## calcite LuBO3
DFT (r2SCAN) results
mean linear thermal expansion coefficient at room temperature within the full quasi-harmonic approximation (r2SCAN): 3.5 ppm/°C
degree of cancellation of the positive thermal expansivity contribution by negative-γ phonon modes at room temperature (r2SCAN meta-GGA): 14 %
relaxation strength for thermoelastic damping (TED) at room temperature from r2SCAN: 2.09 parts per thousand
experimental value: linear thermal expansion coefficient 13 10⁻⁶/K (calcite, along c)

## SrFe2O4 in P2_1
DFT (r2SCAN) results
mean linear thermal expansion coefficient at room temperature within the full quasi-harmonic approximation (r2SCAN): 11.0 ppm/°C
degree of cancellation of the positive thermal expansivity contribution by negative-γ phonon modes at room temperature (r2SCAN meta-GGA): 0.00 %

## EuZnIn in Pnma
DFT (r2SCAN) results
mean linear thermal expansion coefficient at room temperature within the full quasi-harmonic approximation (r2SCAN): 20.5 ppm/°C
degree of cancellation of the positive thermal expansivity contribution by negative-γ phonon modes at room temperature (r2SCAN meta-GGA): 0.00 %
Young's modulus times the square of the r2SCAN mean linear thermal expansion coefficient at room temperature: 25.0 J/(m³ K²)

## La6Mg23Bi in Fm-3m
DFT (r2SCAN) results
mean linear thermal expansion coefficient at room temperature within the full quasi-harmonic approximation (r2SCAN): 17.5 ppm/°C
degree of cancellation of the positive thermal expansivity contribution by negative-γ phonon modes at room temperature (r2SCAN meta-GGA): 0.00 %
isochoric thermal pressure coefficient with all vibrational modes fully excited (r2SCAN): 1.96 MPa/K

## AlAsO4 in Cmmm
DFT (r2SCAN) results
mean linear thermal expansion coefficient at room temperature within the full quasi-harmonic approximation (r2SCAN): 6.2 ppm/°C
degree of cancellation of the positive thermal expansivity contribution by negative-γ phonon modes at room temperature (r2SCAN meta-GGA): 0.00 %
lattice heat conductivity over linear thermal expansivity (λ_lat/α) at room temperature with the r2SCAN functional: 8.20 MW/m

## Y2Ir3Al in R-3m
DFT (r2SCAN) results
mean linear thermal expansion coefficient at room temperature within the full quasi-harmonic approximation (r2SCAN): 9.4 ppm/°C
degree of cancellation of the positive thermal expansivity contribution by negative-γ phonon modes at room temperature (r2SCAN meta-GGA): 0.00 %
thermal mismatch stress per kelvin on silicon (r2SCAN thermal expansion): 1.71 MPa/K

## Lu3Ga2Al3O12 in Ia-3d
DFT (r2SCAN) results
mean linear thermal expansion coefficient at room temperature within the full quasi-harmonic approximation (r2SCAN): 7.2 ppm/°C
degree of cancellation of the positive thermal expansivity contribution by negative-γ phonon modes at room temperature (r2SCAN meta-GGA): 0.00 %

## Cu4Mn13Al11Te32 in P-4
r²SCAN+rVV10 results
mean linear thermal expansion coefficient at room temperature within the full quasi-harmonic approximation (r2SCAN): 6.4 ppm/°C
dispersion-corrected r²SCAN fraction of the positive part of CTE(300 K) compensated by modes with γ_i < 0: 30 %

## MoS2 in P63/mmc
r²SCAN+rVV10 results
mean linear thermal expansion coefficient at room temperature within the full quasi-harmonic approximation (r2SCAN): 7.7 ppm/°C
degree of cancellation of the positive thermal expansivity contribution by negative-γ phonon modes at room temperature (r2SCAN meta-GGA): 0.00 %
lowest linear thermal expansion coefficient in any direction at room temperature (r2SCAN): 6.1 ppm/°C
largest principal thermal expansion coefficient at room temperature calculated with r2SCAN: 9.8 ppm/°C
experimental value: linear thermal expansion coefficient 5.84 10⁻⁶/K (hexagonal, polycrystal, 300 to 810 K, pellet, 95% dense)

## Zn2PdO3 in P-4m2
DFT (r2SCAN) results
mean linear thermal expansion coefficient at room temperature within the full quasi-harmonic approximation (r2SCAN): 4.1 ppm/°C
degree of cancellation of the positive thermal expansivity contribution by negative-γ phonon modes at room temperature (r2SCAN meta-GGA): 28 %